Zn7HgTe8 [Pm, monoclinic] by DFT-PBEsol → formation energy -0.36 eV/atom